First-principles data

Within rev-vdW-DF2, 1L ZrS2 on 1L GaSe with parallel alignment and AbbA-CaB stacking order (sites labeled bottom to top, uppercase for anions and lowercase for cations, strained to the same lattice parameter) (remark: not checked against measurements) is found to have a VBM energy with the top-side vacuum level set to zero of -5.992 eV and a vacuum-aligned CBM (top-side vacuum reference) of -5.421 eV.
Within r2SCAN meta-GGA, B(Si)–Si(i) in diamond cubic silicon (minimum-energy configuration at every charge state) is found to have a lowest of the three principal elastic dipole components, charge +1, Fermi level pinned to the VBM (positive = lattice dilation) of -3.8 eV, an elastic dipole tensor, middle principal component, q = +1, E_F at VBM, positive if the defect expands the lattice of -1.4 eV and a largest principal elastic dipole component, q = +1, Fermi level referenced to and set at the VBM (positive sign for lattice dilation) of -1.4 eV.
Within r2SCAN meta-GGA, off-center F on the Ni site in dinickel silicide (Ni2Si) [Pnma] (Ni 4c site with nearest-neighbor Si at 2.32 Å) (remark: not checked against measurements) is found to have a formation energy relative to the most stable F site in the extreme Ni-rich limit, where a native defect has zero formation energy of 1.01 eV, a formation energy relative to the most stable F site in the extreme Si-rich limit, where a native defect has zero formation energy of 0.17 eV and a relative formation energy of F (most stable site = 0) at chemical potentials midway between the two limits of 0.17 eV.
A C atom (in C9H17HfN2O3; bonded to 3 H and N; one of 3 alike) of the adsorbed product of the step O-Hf(C5H5)(NMe2)2* + O3 → O-Hf(C5H5)(NMe2)(NMeCH2-OOOH)* (earlier: HfCp(NMe2)3 binds at O-H and loses NMe2 as HNMe2) on α-cristobalite SiO2(101) surface with 4.9 single silanol groups per nm² (surface coverage 0.61 nm⁻²) was studied in PBEsol ΔSCF on r²SCAN+rVV10 geometries (remark: not checked against measurements; the product may have lower forms), where its carbon 1s binding energy relative to that of C bonded to 3 H and one N in cyclopentadienyl tris(dimethylamino)hafnium vapour equals 0.47 eV.
Within r²SCAN+rVV10//rev-vdW-DF2, the surface reaction AlClI3_ads → AlClI2_ads + I_ads on RhAl(110), Al/Rh termination (remark: the same calculation in rev-vdW-DF2 missed its lab check; the saddle is mainly another motion than the bond's breaking; further bonds break past the saddle) is found to have an activation barrier relative to the adsorbed reactant of 0.11 eV.
Within scalar-relativistic MP2, an isolated system of one neutral magnesium atom and one neutral hafnium atom (lowest-energy state found, with respect to the isolated atoms) (remark: not checked against measurements) is found to have a pair potential V(r) at r = 0.25 Å of 8229.4 eV, a pair potential V(r) at r = 0.3 Å of 5231.4 eV, a pair potential V(r) at r = 0.35 Å of 3468.0 eV, a pair potential V(r) at r = 0.4 Å of 2399.0 eV, a pair potential V(r) at r = 0.45 Å of 1712.3 eV and a pair potential V(r) at r = 0.5 Å of 1243.9 eV.
Within HSE06 on r²SCAN geometries, an O atom (bonded to 3 Ga; 2.34 Å from the defect) at interstitial H (charge -1; as a hydroxyl; nearest metals Zn at 2.5 Å, Ga at 2.5 Å, In at 2.7 Å, Ga at 2.8 Å and Ga at 2.8 Å) in amorphous mixed oxide of indium, gallium and zinc in the atomic proportions 2:2:1 (remark: such values missed their lab check; a learned potential made the glass; metals trap two of the electrons, and in HSE06 such forms are almost never as stable as charge +1) is found to have a nuclear quadrupole coupling constant C_Q of ¹⁷O of 5.97 MHz.
Within r²SCAN-D4//ωB97X-D3(BJ), the gas-phase dissociative ionization e⁻ + InH(NMe3) → InH⁺ + NMe3 + 2 e⁻ (remark: not checked against measurements) is found to have a minimum energy thermochemically required for the reaction at 0 K of 8.45 eV.